According to HSE, interstitial Pt in alpha-Al2O3 (R-3c) (in the lowest form on its migration path) (remark: a rival form or path lies close; the supercell may bias an open shell's anisotropy; not checked against measurements) has a lowest principal value of the elastic dipole (positive if it expands the crystal) (charge +2, Fermi level at the valence band top) of 21.9 eV, a middle principal value of the elastic dipole (positive if it expands the crystal) (charge +2, Fermi level at the valence band top) of 26.8 eV and a highest principal value of the elastic dipole (positive if it expands the crystal) (charge +2, Fermi level at the valence band top) of 58.4 eV.
According to r²SCAN, La on Zr's site next to Ti on Zr's site in monoclinic ZrO2 (P21/c) (in its lowest form at each charge) (remark: the supercell may bias an open shell's anisotropy; not checked against measurements) has a lowest principal value of the elastic dipole (positive if it expands the crystal) (charge -2, Fermi level at the valence band top) of 9.0 eV, a middle principal value of the elastic dipole (positive if it expands the crystal) (charge -2, Fermi level at the valence band top) of 12.6 eV and a highest principal value of the elastic dipole (positive if it expands the crystal) (charge -2, Fermi level at the valence band top) of 24.7 eV.